Within r2SCAN meta-GGA, TlHg2Sr (space group P4/mmm) is found to have a spectral bandwidth of optical hyperbolicity of 0.00 eV, a C* value in CIELAB colour space of 12, a CIE 1976 lightness (L*) of 91, a red–green coordinate a* of -4, a CIE b* of 11 and a lowest plasma energy ħω_p over all polarisations of 6.16 eV. Sr2HgN (space group P-3m1) was studied in r2SCAN+rVV10, where its spectral bandwidth of optical hyperbolicity equals 0.75 eV, its C* value in CIELAB colour space equals 10, its CIE 1976 lightness (L*) equals 67, its red–green coordinate a* equals 2, its CIE b* equals 10 and its lowest plasma energy ħω_p over all polarisations equals 2.37 eV. ThTe4 (space group I4/mmm) was studied in r2SCAN meta-GGA, where its spectral bandwidth of optical hyperbolicity equals 1.65 eV, its C* value in CIELAB colour space equals 7, its CIE 1976 lightness (L*) equals 75, its red–green coordinate a* equals 1, its CIE b* equals 7 and its lowest plasma energy ħω_p over all polarisations equals 0.30 eV. Within r2SCAN meta-GGA, Cu3NiY4Si4 (space group P63/mmc) is found to have a spectral bandwidth of optical hyperbolicity of 0.00 eV, a C* value in CIELAB colour space of 20, a CIE 1976 lightness (L*) of 74, a red–green coordinate a* of 4, a CIE b* of 20 and a lowest plasma energy ħω_p over all polarisations of 1.56 eV.